Simulation summary

[rev-vdW-DF2] IrF6 adsorbed on Ir(111) precovered with 11.6 Al per nm², 1.03 nm² cell (remark: this method missed its lab check on clean surfaces; the surface itself rearranges; an adsorbed state may be short-lived; it may split as it lands; the search may have missed a lower arrangement of the layer; it binds differently on the clean surface): change in adsorption energy from the clean surface (positive if weaker) = -4.53 eV
[r2SCAN] γ-CuBe: lattice constant a = 2.673 Å; vs expt.: a = 2.71 Å (γ cP2)
[r2SCAN+rVV10] rock salt AlN with Dy on 33.3% of the cation sites, stress-free, one quasi-random Al32Dy16N48 cell: volume per cation site = 22.02 Å³
[r2SCAN ΔSCF on r2SCAN+rVV10 geometries] clean Cu(111), surface Cu atom (bonded to 9 Cu, and to Cl of the adsorbate; 0.1 Å above the adsorbate-free surface's top heavy atom) beside intact adsorbed AsCl3, coverage 1.14 per nm² (remark: its lab check passed, but had no case like this; at best metastable, as a reacted form is lower): core-level Cu 2p3/2 binding energy (from the Fermi level, calibrated to one measured line) = 932.61 eV, core-level Cu 2p3/2 binding-energy shift (relative to the substrate's own line) = -0.19 eV, initial-state part of the Cu 2p3/2 shift (relative to the substrate's own line) = -0.26 eV, final-state (screening) part of the Cu 2p3/2 shift (relative to the substrate's own line) = 0.07 eV